DFT results

With harmonic transition-state theory on rev-vdW-DF2, we obtain for the reaction Ru(chd)* → Ru* + chd* on Ru(0001) precovered with 1.9 C6H6 per nm² (1.59 nm² cell, chd: 1,3-cyclohexadiene) (remark: this method missed its lab check on clean surfaces' barriers; the saddle is mainly another motion than the bond's breaking) a log10 k<sub>f</sub>(200 °C) in s⁻¹ of -12.3, a log10 k<sub>f</sub>(300 °C) in s⁻¹ of -8.1, a log10 k<sub>f</sub>(400 °C) in s⁻¹ of -5.1 and a log10 of the site-normalized backward rate constant in s⁻¹ at unit coverages, 300 °C of -4.2.
With harmonic transition-state theory on optB88-vdW//rev-vdW-DF2, we obtain for the reaction TaF<sub>5</sub>* + AlH<sub>2</sub>* → TaF<sub>4</sub>* + AlH<sub>2</sub>F* on the Al-terminated Al<sub>3</sub>Ta(110) surface (remark: the same calculation in rev-vdW-DF2 missed its lab check on barriers) a log10 of the forward reaction rate per site in s⁻¹ at unit coverages and 200 °C of 12.1, a log10 of the forward reaction rate per site in s⁻¹ at unit coverages and 300 °C of 12.3, a log10 of the forward reaction rate per site in s⁻¹ at unit coverages and 400 °C of 12.3 and a log10 of the site-normalized backward rate constant in s⁻¹ at unit coverages, 300 °C of 5.1.
With harmonic transition-state theory on optB88-vdW//rev-vdW-DF2, we obtain for the reaction Ti(CH3CH(CH2)CH3)CpCl2* → Ti(CH3C(CH2)CH3)CpCl2* + H* on Al-terminated γ-TiAl(110) (remark: the same calculation in rev-vdW-DF2 missed its lab check on barriers; the barrier may be too low, as DFT didn't follow the whole path; the barrier may be far too high, as the path may not begin at the reactant's lowest pose) a log10 k<sub>f</sub>(200 °C) in s⁻¹ of 4.2, a log10 k<sub>f</sub>(300 °C) in s⁻¹ of 5.7, a log10 k<sub>f</sub>(400 °C) in s⁻¹ of 6.8 and a log10 of the site-normalized backward rate constant in s⁻¹ at unit coverages, 300 °C of 6.9.
Calculations on dissociation of adsorbed SiCl<sub>4</sub> into SiCl<sub>3</sub>* and Cl* on Si-terminated t-WSi<sub>2</sub>(112) (tetragonal) with harmonic transition-state theory on RPBE//rev-vdW-DF2 (remark: the saddle is mainly another motion than the bond's breaking; the reactant is unbound in this method, so this means little) yield a log10 k<sub>f</sub>(200 °C) in s⁻¹ of 4.2, a log10 k<sub>f</sub>(300 °C) in s⁻¹ of 5.6 and a log10 k<sub>f</sub>(400 °C) in s⁻¹ of 6.6.
With harmonic transition-state theory on optB88-vdW//rev-vdW-DF2, we obtain for the dissociation step *CCHCHCCHC → *CCHCHC + *CHC on O/Rh(111) with 6.0 O atoms per nm² already on the surface (periodic surface cell of 1.01 square nanometres) (remark: the same calculation in rev-vdW-DF2 missed its lab check on clean surfaces' barriers) a log10 k<sub>f</sub>(200 °C) in s⁻¹ of -5.9, a log10 k<sub>f</sub>(300 °C) in s⁻¹ of -2.5, a log10 k<sub>f</sub>(400 °C) in s⁻¹ of -0.1 and a log10 of the site-normalized backward rate constant in s⁻¹ at unit coverages, 300 °C of 5.3.
Calculations on the reaction Co(iPr-dad)2* → Co(iPr-dad)* + iPr-dad* on Si-terminated CoSi2(111) (iPr-dad: 1,4-diisopropyl-1,4-diazabutadiene) with harmonic transition-state theory on rev-vdW-DF2 (remark: this method missed its lab check on barriers; DFT didn't follow the whole path) yield a log10 k<sub>f</sub>(200 °C) in s⁻¹ of 7.5, a log10 k<sub>f</sub>(300 °C) in s⁻¹ of 8.6, a log10 k<sub>f</sub>(400 °C) in s⁻¹ of 9.3, a log10 of the site-normalized backward rate constant in s⁻¹ at unit coverages, 300 °C of -18.6 and a log10 of the reaction probability per gas-surface collision at 300 °C of -0.1.
Calculations on Si<sub>2</sub>H<sub>6</sub>(ads) → SiH<sub>3</sub>SiH<sub>2</sub>(ads) + H(ads) on Si-terminated NiSi<sub>2</sub>(111) with harmonic transition-state theory on r²SCAN+rVV10//rev-vdW-DF2 (remark: the same calculation in rev-vdW-DF2 missed its lab check on barriers) yield a log10 k<sub>f</sub>(200 °C) in s⁻¹ of 6.8, a log10 k<sub>f</sub>(300 °C) in s⁻¹ of 7.7, a log10 k<sub>f</sub>(400 °C) in s⁻¹ of 8.4, a log10 of the site-normalized backward rate constant in s⁻¹ at unit coverages, 300 °C of -0.3 and a log10 of the reaction probability per gas-surface collision at 300 °C of -4.7.
Calculations on the reaction MoH2Cp2* + O* → MoH2(Cp)* + cyclo[CH(O)CHCHCHCH]* on Mo(110) precovered with 6.8 O per nm² (1.75 nm² cell) with harmonic transition-state theory on rev-vdW-DF2 (remark: this method missed its lab check on clean surfaces' barriers; the saddle has no imaginary mode on a rigid slab; the barrier may be too low, as DFT didn't follow the whole path; DFT didn't follow the whole path; may be too fast, as any rise to the separated fragments isn't counted) yield a log10 of the forward reaction rate per site in s⁻¹ at unit coverages and 200 °C of -1.1, a log10 of the forward reaction rate per site in s⁻¹ at unit coverages and 300 °C of 1.4 and a log10 of the forward reaction rate per site in s⁻¹ at unit coverages and 400 °C of 3.1.
Calculations on the dissociation of adsorbed NH into adsorbed H and N on Ni(111) with harmonic transition-state theory on r²SCAN+rVV10//rev-vdW-DF2 (remark: the same calculation in rev-vdW-DF2 missed its lab check on barriers) yield a log10 k<sub>f</sub>(200 °C) in s⁻¹ of -0.3, a log10 k<sub>f</sub>(300 °C) in s⁻¹ of 2.2, a log10 k<sub>f</sub>(400 °C) in s⁻¹ of 3.9 and a log10 of the site-normalized backward rate constant in s⁻¹ at unit coverages, 300 °C of 4.6.
Calculations on the reaction Al(C2H5)2(dmap)* → Al(C2H5)(dmap)* + C2H5* on Al-terminated θ-CuAl2(001) (dmap: 1-dimethylamino-2-propoxide) with harmonic transition-state theory on r²SCAN+rVV10//rev-vdW-DF2 (remark: the same calculation in rev-vdW-DF2 missed its lab check on barriers; the barrier may be far too high, as the path may not begin at the reactant's lowest pose) yield a log10 k<sub>f</sub>(200 °C) in s⁻¹ of 1.5, a log10 k<sub>f</sub>(300 °C) in s⁻¹ of 3.5, a log10 k<sub>f</sub>(400 °C) in s⁻¹ of 5.0, a log10 of the site-normalized backward rate constant in s⁻¹ at unit coverages, 300 °C of 2.3 and a log10 of the reaction probability per gas-surface collision at 300 °C of 0.0.
With harmonic transition-state theory on optB88-vdW//rev-vdW-DF2, we obtain for BH<sub>2</sub>Cl(a) → BHCl(a) + H(a) on the Cu(111) facet (remark: the same calculation in rev-vdW-DF2 missed its lab check on barriers) a log10 k<sub>f</sub>(200 °C) in s⁻¹ of 7.8, a log10 k<sub>f</sub>(300 °C) in s⁻¹ of 8.7, a log10 k<sub>f</sub>(400 °C) in s⁻¹ of 9.4, a log10 of the site-normalized backward rate constant in s⁻¹ at unit coverages, 300 °C of 11.0 and a log10 of the reaction probability per gas-surface collision at 300 °C of -0.4.
With harmonic transition-state theory on optB88-vdW//rev-vdW-DF2, we obtain for the reaction Ti(Cp)* → Ti(cyclo[CCHCHCHCH])* + H* on N/Ti-terminated TiN(100) (remark: the same calculation in rev-vdW-DF2 missed its lab check on barriers) a log10 k<sub>f</sub>(200 °C) in s⁻¹ of -2.4, a log10 k<sub>f</sub>(300 °C) in s⁻¹ of 0.1, a log10 k<sub>f</sub>(400 °C) in s⁻¹ of 1.9 and a log10 of the site-normalized backward rate constant in s⁻¹ at unit coverages, 300 °C of 7.0.